Calculated properties

Compound & Symmetry & System & Method & Resistivity times mean free path, ρλ (mean over directions) [10⁻¹⁶ Ω m²] & Resistivity times mean free path, ρλ (in the basal plane) [10⁻¹⁶ Ω m²] & Resistivity times mean free path, ρλ (along c) [10⁻¹⁶ Ω m²] \\
\hline
NiAgRh2 & I4/mmm & on the lattice of NiAgCu2 & PBEsol & 5.120 & 4.799 & 5.912 \\